GaCr3B4 in Pmmm, #47 by DFT (r2SCAN) → ΔE_f -0.24 eV per atom
NbTaY2O8 in C2, #5, uniaxial strain ε = +1.5% along [010] by HSE06@PBE → computed band gap E_g 5.68 eV
VWZr2O8 in Cmmm, #65, biaxially strained by -1.5% in the (001) plane, cell otherwise fixed by DFT (r2SCAN) → net magnetic moment μ 0.25 μ_B/atom
Cr3FeS8 in R-3, #148 by MACE-MPA-0 (machine-learned potential) → volume 15.0 A^3/atom